HfNi5As (P4/mmm), on the lattice of TiNi5As / DFT (PBEsol) / density of states within about 0.2 eV of the Fermi level: 0.440 states/eV per atom
TaVSi3C5 (Cm) / EV93 / density of states within about 0.2 eV of the Fermi level: 0.290 states/eV per atom / spin polarisation near the Fermi level: 52.49 % / largest spin moment on one atom: 0.531 μB
ordered TiRhMg0.5Zn0.5 (C2/m) / r2SCAN meta-GGA / density of states within about 0.2 eV of the Fermi level: 0.658 states/eV per atom
VFe8 (I4/mmm), -0.75% biaxial strain in the (001) plane / r2SCAN meta-GGA (remark: doubtful) / density of states within about 0.2 eV of the Fermi level: 0.449 states/eV per atom / spin polarisation near the Fermi level: -20.80 % / largest spin moment on one atom: 2.475 μB